{"formula": "chalcopyrite AgInTe2", "lab value": "a = 6.42, c = 12.59 Å (chalcopyrite, 298 K)", "xc": "rVV10", "lattice constant a [angstrom]": 6.591, "unit-cell edge length c [angstrom]": 13.040}
{"formula": "Co2GaTi", "sg": "Fm-3m", "xc": "LDA", "Co spin moment [μB]": 0.39}
{"formula": "B1 FRb", "lab value": "static permittivity 6.5 (table mostly at 300 K)", "xc": "BLYP", "static dielectric constant ε0": 7.5}
{"formula": "spinel Ni3S4", "xc": "OFR2", "Ni spin moment [μB]": 0.00}